First-principles data

freestanding (011)-oriented ZrO2 thin film 6 cation layers thick, cut from the ferroelectric orthorhombic Pca2_1 phase, polarization along c, 1 OH⁻ adsorbed on the positive surface and 1 H⁺ on the negative surface per 38 Å² cell / r2SCAN on r2SCAN+rVV10 geometries (remark: not checked against measurements; sensitive to the arrangement of H) / vacuum level difference between the polar faces (positive minus negative): 1.03 eV
freestanding (011)-oriented Hf0.5Zr0.5O2 thin film 8 cation layers thick, cut from the ferroelectric orthorhombic Pca2_1 phase, c as the polar axis, Hf layers alternating with Zr layers, each surface carrying 3 adsorbed H2O per 37 Å² / PBEsol on r2SCAN+rVV10 geometries (remark: not checked against measurements; sensitive to the arrangement of H) / vacuum level difference between the polar faces (positive minus negative): -2.08 eV
freestanding (001)-oriented HfO2 thin film 2 cation layers thick, cut from the ferroelectric orthorhombic Pca2_1 phase, polarization along c, per 26 Å² cell: 2 H2O on each side, 1 H⁺ removed from the positive side and added to the negative side / LDA on r2SCAN+rVV10 geometries (remark: not checked against measurements; sensitive to the arrangement of H) / vacuum level difference between the polar faces (positive minus negative): -0.16 eV
6-cation-layer free-standing (0001) slab of hexagonal wurtzite AlN (P63mc), (2×2) cell, F⁻(ads) on the + face, H⁺(ads) on the − face, 4 of each per 33 Å² / PBEsol on r2SCAN+rVV10 geometries (remark: not checked against measurements; unsure, as the film's gap is nearly or fully closed in r2SCAN+rVV10; sensitive to the arrangement of H) / vacuum level difference between the polar faces (positive minus negative): 5.05 eV